DFT results

With SevenNet-l3i5 (machine-learned potential), we obtain for alpha-LiBO$_2$ (-2.25% uniaxial strain along [001], other dimensions held) an elastic strain energy of 0.830 meV/atom and a stress along the uniaxial loading direction (positive for tension) of -1.213 GPa.

With MACE-MPA-0+D3(BJ) (machine-learned potential), we obtain for Ge1 O8 Si1 Sn2 [C2, #5] (-1.5% biaxial strain in the (001) plane, other dimensions held) an elastic strain energy of 0.560 meV/atom and an average in-plane stress (tensile positive) of -0.369 GPa.

With DFT-LDA, we obtain for W2SeTe3 [P3m1] (+2.4% uniaxial strain along [11-20], other dimensions held) an elastic strain energy of 6.321 meV/atom and a stress along the uniaxial loading direction (positive for tension) of 3.592 GPa.

Calculations on β-LiAl (-1.5% biaxial strain in the (001) plane) with SevenNet-l3i5 (machine-learned potential) yield an elastic strain energy of 1.225 meV/atom and an average in-plane stress (tensile positive) of -0.813 GPa.

Calculations on Ge1 O4 Zr1 [R$\bar{3}$m, #166] (+3.6% shear strain between [1-100] and [0001]) with r2SCAN meta-GGA yield an elastic strain energy of 1.633 meV/atom and a τ of 0.559 GPa.

Calculations on Cd3 Se2 Te1 [Cmc2$_1$, #36] (-3.6% uniaxial strain along [100]) with DFT (PBEsol) yield an elastic strain energy of 5.259 meV/atom and a stress along the uniaxial loading direction (positive for tension) of -1.559 GPa.

With PET-OMat-S (machine-learned potential), we obtain for Nb2 S8 Ti1 V1 [Cm, #8] (+2% biaxial strain in the (001) plane) an elastic strain energy of 4.163 meV/atom and an average in-plane stress (tensile positive) of 1.631 GPa.

Calculations on TaRuSi [Ima2] (+2% biaxial strain in the (001) plane, other dimensions held) with SevenNet-0 (machine-learned potential) yield an elastic strain energy of 17.14 meV/atom and an average in-plane stress (tensile positive) of 8.285 GPa.

Calculations on berlinite (AlPO4) [P3121] (-0.8% biaxial strain in the (11-20) plane) with MACE-MPA-0 (machine-learned potential) yield an elastic strain energy of 0.402 meV/atom and an average in-plane stress (tensile positive) of -0.578 GPa.

With DFT (PBEsol), we obtain for SnSi4 [R3m] (+0.75% biaxial strain in the (0001) plane) an elastic strain energy of 1.249 meV/atom and an average in-plane stress (tensile positive) of 1.196 GPa.

With DFT (PBE), we obtain for Ge1 N8 Si2 Sn1 Zn4 [P1, #1] (-1% biaxial strain in the (001) plane) an elastic strain energy of 2.479 meV/atom and an average in-plane stress (tensile positive) of -3.377 GPa.

Calculations on Cd1 Mn3 Te4 [P$\bar{3}$m1, #164] (+3% uniaxial strain along [11-20]) with SevenNet-0 (machine-learned potential) (remark: not the ground state) yield an elastic strain energy of 2.531 meV/atom and a stress along the uniaxial loading direction (positive for tension) of 1.115 GPa.